Simulation summary

At the the Boltzmann equation for a metal (on r²SCAN's electron-phonon coupling, with PBEsol's spin-orbit correction) level, La2Pd6Sb (space group C2/m) shows an electronic mean free path ℓ at room temperature from r²SCAN, with any spin–orbit coupling correction included of 3.1 nm, an intrinsic (phonon-limited) resistivity ρ at room temperature of 84.77 micro-ohm cm, a ρ(300 K) for 8 nm × 8 nm wire (r2SCAN, SOC-corrected where applicable) of 94.9 micro-ohm cm, a Drude relaxation time at room temperature (r2SCAN, with any spin-orbit correction) of 6.7 fs, a ρ_max/ρ_min over directions (r2SCAN, SOC-corrected where applicable) of 1.55 and a r2SCAN electron-phonon resistivity at room temperature in the lowest-resistivity direction, including any SOC correction of 68.44 micro-ohm cm.
According to phonons alone in r²SCAN, at 300 K, AuCu3-type In3Y has an electronic mean free path ℓ at room temperature from r²SCAN, with any spin–orbit coupling correction included of 9.2 nm and a ρ_ph(300 K) from r2SCAN with any SOC correction of 13.45 micro-ohm cm.
According to phonons alone in r²SCAN, at 300 K, GaMg7 (space group Fm-3m, cubic) has an electronic mean free path ℓ at room temperature from r²SCAN, with any spin–orbit coupling correction included of 13.4 nm and a ρ_ph(300 K) from r2SCAN with any SOC correction of 7.34 micro-ohm cm.
According to the Boltzmann equation for a metal (on r²SCAN's electron-phonon coupling, with PBEsol's spin-orbit correction), TlZr3N2 (space group P63/mmc) has an electronic mean free path ℓ at room temperature from r²SCAN, with any spin–orbit coupling correction included of 2.7 nm, a ρ_ph(300 K) from r2SCAN with any SOC correction of 97.08 micro-ohm cm, a ρ(300 K) for 8 nm × 8 nm wire (r2SCAN, SOC-corrected where applicable) of 130.5 micro-ohm cm, a Drude relaxation time at room temperature (r2SCAN, with any spin-orbit correction) of 6.3 fs, a ρ_max/ρ_min over directions (r2SCAN, SOC-corrected where applicable) of 1.04 and a r2SCAN electron-phonon resistivity at room temperature in the lowest-resistivity direction, including any SOC correction of 95.90 micro-ohm cm.